DFT results

Calculations on Zn₂SnO₄ (P₄₁₂₂) with F/(F+O) = 1.56% (7.7×10²⁰ cm⁻³) (periodic array of neutral dopants, site beside 3 Zn and 1 Sn, at the undoped r2SCAN lattice, site symmetry 1, no spin-orbit coupling) with TASK on r²SCAN geometries (remark: the same calculation in HSE06 missed its lab check; another form is close in energy, and other methods may prefer it) yield a Fermi level position above the VBM of 3.706 eV, an increase in the optical gap ΔEg,opt of 0.805 eV, an electron optical mass of 0.419 m₀ and a Drude plasma frequency of 1.59 eV. Calculations on the intermediate state in Si-N bond cleavage by H₂F₃⁻(aq) in SiCN represented by the cluster Si(CH₂SiH₃)(OH)₂-NHSiH₃ (3 further explicit waters, etchant at 1 mol/L, associative path; at this point: adduct) with ωB97M-V/SMD//B3LYP-D4 yield a WBI(Si–N_leaving) of 0.35, an IAO charge on the central Si atom of 1.80 e, an IAO charge on the leaving N of -0.95 e and a Wiberg index of the Si–F bond just formed of 0.51. Calculations on the reaction Mo((CH3)3CN)2Cl2* → Mo((CH3)3CN)Cl2* + (CH3)3CN* on Mo(110) precovered with 9.1 CO per nm² (1.75 nm² cell) with harmonic transition-state theory on RPBE//rev-vdW-DF2 (remark: the surface itself rearranges; the layer rearranges into a higher form than its reference, and a lower one may exist; it may split as it lands; a ligand has nearly left the adsorbed molecule; the barrier may be far too high, as the path may not begin at the reactant's lowest pose; only an estimate, as no saddle converged; may be too fast, as any rise to the separated fragments isn't counted; the reactant is unbound in this method, so this means little) yield a lg(k_fwd/s⁻¹) at 200 °C of 9.9, a lg(k_fwd/s⁻¹) at 300 °C of 10.7 and a lg(k_fwd/s⁻¹) at 400 °C of 11.2. With r²SCAN+rVV10, we obtain for the band of the C-C stretch of CH3 bonded to C (the lower in wavenumber of 2 such; 2 modes per cell) at the reacting site after the step O-H* + SiMe3(NEt2) → O-SiMe2(NEt2)* + CH4 on amorphous SiO2 with 4.1 OH per nm² (1.5 nm² cell) (remark: such values missed their lab check in r2SCAN+rVV10; one small patch, and a learned potential made the glass; the product may have lower forms) a mean harmonic wavenumber weighted by IR intensity of 895 cm-1.